Calculated properties

Crystal & Space group & Functional & Lowest optical phonon frequency at Γ (imaginary shown as negative) [cm⁻¹] \\
\hline
CaFeP$_2$Ru & I-4m2 & PET-OMat-S (machine-learned potential) & 171.1 \\